Formula & Symmetry & System & Method & Remark & Result \\
\hline
CuAu-ordered AlGaAs$_{2}$ & - & antimony on the gallium site, an ordered alloy, with the pure elements as reservoirs & r²SCAN with HSE06 band edges & not checked against measurements & formation energy with Fermi level in mid gap 2.47 eV; most stable charge with Fermi level in mid gap 1 e \\
HfZrO4 & Cmmm & B on Zr's site, with the pure elements as reservoirs & r²SCAN with HSE06 band edges & not checked against measurements & formation energy with Fermi level in mid gap 5.99 eV; most stable charge with Fermi level in mid gap -1 e \\
BN & F-43m & interstitial F, with the pure elements as reservoirs & DFT-HSE06 & a lower state may be missing; not checked against measurements & formation energy with Fermi level in mid gap 8.77 eV; most stable charge with Fermi level in mid gap 0.00 e; formation energy with Fermi level at valence band top (charge +1) 5.95 eV; formation energy with Fermi level at valence band top (charge 0) 8.77 eV; formation energy with Fermi level at valence band top (charge -1) 12.52 eV \\
wurtzite BeO & P6$_{3}$mc & arsenic on the beryllium site, with the pure elements as reservoirs & r²SCAN with HSE06 band edges & not checked against measurements & formation energy with Fermi level in mid gap 10.19 eV; most stable charge with Fermi level in mid gap 1 e \\
quartz-type GeO$_{2}$ & - & molybdenum on the germanium site, with the pure elements as reservoirs & rev-vdW-DF2 with HSE06 band edges & not checked against measurements & formation energy with Fermi level in mid gap -0.77 eV; most stable charge with Fermi level in mid gap 2 e \\
zinc-blende GaAs & F$\bar{4}$3m & tantalum interstitial defect, with the pure elements as reservoirs & r²SCAN with HSE06 band edges & a lower state may be missing; not checked against measurements & formation energy with Fermi level in mid gap 3.89 eV; most stable charge with Fermi level in mid gap 2 e \\
orthorhombic hafnium oxide HfO$_{2}$ & Pca2$_{1}$ & palladium interstitial defect, with the pure elements as reservoirs & r²SCAN with HSE06 band edges & a lower state may be missing; not checked against measurements & formation energy with Fermi level in mid gap 5.56 eV; most stable charge with Fermi level in mid gap 0.00 e \\
cubic In$_{4}$AsP$_{3}$ & P$\bar{4}$3m & chlorine interstitial defect, an ordered alloy, with the pure elements as reservoirs & r²SCAN+rVV10 with HSE06 band edges & a lower state may be missing; not checked against measurements & formation energy with Fermi level in mid gap 0.74 eV; most stable charge with Fermi level in mid gap 1 e \\
4H-SiC & P6$_{3}$mc & bismuth on the silicon site, on the 2b site with 4 C neighbours at a mean 1.89 Å, with the pure elements as reservoirs & rev-vdW-DF2 with HSE06 band edges & a lower state may be missing; not converged with the cell's size; not checked against measurements & formation energy with Fermi level in mid gap 5.55 eV; most stable charge with Fermi level in mid gap 1 e \\
cubic AlAs & - & bromine on the arsenic site, with the pure elements as reservoirs & DFT-HSE06 & not checked against measurements & formation energy with Fermi level in mid gap 1.34 eV; most stable charge with Fermi level in mid gap 2 e; formation energy with Fermi level at valence band top (charge +2) -0.75 eV; formation energy with Fermi level at valence band top (charge +1) 0.89 eV; formation energy with Fermi level at valence band top (charge 0) 2.70 eV \\
rutile SnO$_{2}$ & P4$_{2}$/mnm & arsenic on the tin site, with the pure elements as reservoirs & rev-vdW-DF2 with HSE06 band edges & not checked against measurements & formation energy with Fermi level in mid gap 1.04 eV; most stable charge with Fermi level in mid gap 1 e \\
β-Ga$_{2}$O$_{3}$ & C2/m & calcium on the gallium site, on the 4i site with 6 O neighbours at a mean 2.00 Å, with the pure elements as reservoirs & r²SCAN with HSE06 band edges & not checked against measurements & formation energy with Fermi level in mid gap -0.34 eV; most stable charge with Fermi level in mid gap -1 e \\
monoclinic ZrO2 & P21/c & Cd on Zr's site, with the pure elements as reservoirs & r²SCAN with HSE06 band edges & not checked against measurements & formation energy with Fermi level in mid gap 8.29 eV; most stable charge with Fermi level in mid gap -2 e \\
bixbyite In$_{2}$O$_{3}$ & Ia$\bar{3}$ & bismuth on the indium site, on the 24d site with 6 O neighbours at a mean 2.19 Å, with the pure elements as reservoirs & rev-vdW-DF2 with HSE06 band edges & not checked against measurements & formation energy with Fermi level in mid gap 0.79 eV; most stable charge with Fermi level in mid gap 2 e \\
ferroelectric TaLiO$_{3}$ & R3c & boron on the oxygen site, with the pure elements as reservoirs & DFT-HSE06 & an unsure finite-size correction; not checked against measurements & formation energy with Fermi level in mid gap 0.59 eV; most stable charge with Fermi level in mid gap 5 e; formation energy with Fermi level at valence band top (charge +5) -13.13 eV \\
cubic dysprosium oxide Dy$_{2}$O$_{3}$ & Ia$\bar{3}$ & zinc interstitial defect, with the pure elements as reservoirs & r²SCAN with HSE06 band edges & a lower state may be missing; the guest's 4f shell is frozen; not checked against measurements & formation energy with Fermi level in mid gap 1.69 eV; most stable charge with Fermi level in mid gap 2 e \\
α-SnO & P4/nmm & interstitial Cl, with the pure elements as reservoirs & r²SCAN+rVV10 with HSE06 band edges & an unsure finite-size correction; a lower state may be missing; not converged with the cell's size; not checked against measurements & formation energy with Fermi level in mid gap 0.16 eV; most stable charge with Fermi level in mid gap 1 e \\
2H-WSe$_{2}$ & - & potassium interstitial defect, with the pure elements as reservoirs & rev-vdW-DF2 with HSE06 band edges & a lower state may be missing; not converged with the cell's size; not checked against measurements & formation energy with Fermi level in mid gap 1.29 eV; most stable charge with Fermi level in mid gap 1 e \\
diamond-cubic Ge & Fd-3m & Si on Ge's site, with the pure elements as reservoirs & DFT-HSE06 & an unsure finite-size correction; not checked against measurements & formation energy with Fermi level in mid gap 0.05 eV; most stable charge with Fermi level in mid gap 0.00 e; formation energy with Fermi level at valence band top (charge 0) 0.05 eV \\
wurtzite ZnO & - & cobalt interstitial defect, with the pure elements as reservoirs & r²SCAN with HSE06 band edges & a lower state may be missing; not checked against measurements & formation energy with Fermi level in mid gap 1.51 eV; most stable charge with Fermi level in mid gap 2 e \\
monoclinic scandium aluminum nitride ScAl$_{7}$N$_{8}$ & Cm & nickel on the scandium site, an ordered alloy, with the pure elements as reservoirs & r²SCAN with HSE06 band edges & not checked against measurements & formation energy with Fermi level in mid gap 4.67 eV; most stable charge with Fermi level in mid gap 0.00 e \\
zinc-blende GaP & F$\bar{4}$3m & iron interstitial defect, with the pure elements as reservoirs & r²SCAN with HSE06 band edges & a lower state may be missing; not checked against measurements & formation energy with Fermi level in mid gap 2.50 eV; most stable charge with Fermi level in mid gap 1 e \\
cubic AlSb & - & beryllium on the aluminum site, with the pure elements as reservoirs & rev-vdW-DF2 with HSE06 band edges & not checked against measurements & formation energy with Fermi level in mid gap 0.41 eV; most stable charge with Fermi level in mid gap -1 e \\
β-MoSi$_{2}$ & P6$_{2}$22 & cobalt interstitial defect, with the pure elements as reservoirs & DFT-HSE06 & an unsure finite-size correction; a lower state may be missing; a hybrid suits this metal reservoir poorly; not checked against measurements & formation energy with Fermi level in mid gap 2.08 eV; most stable charge with Fermi level in mid gap -1 e; formation energy with Fermi level at valence band top (charge -1) 2.35 eV \\